- GeSi₅ in Imm2, no. 44, (100) surface plane, 7.8 Å film, hydrogen-capped: HSE06@PBE theoretical direct gap Eg,dir 1.900 eV